First-principles data

| Crystal | Symmetry | System | Theory | Remark | Result |
|---|---|---|---|---|---|
| BiBaS2F | No. 129 | - | vdW-DF3-opt1 | - | theoretical lowest direct band-gap energy E_dir 0.846 eV |
| MgTiAu4 | Cmmm | (010) surface, 12.9 Å film | WC | doubtful: it includes the strain energy of another functional's geometry | surface energy σ 1.98 J/m² |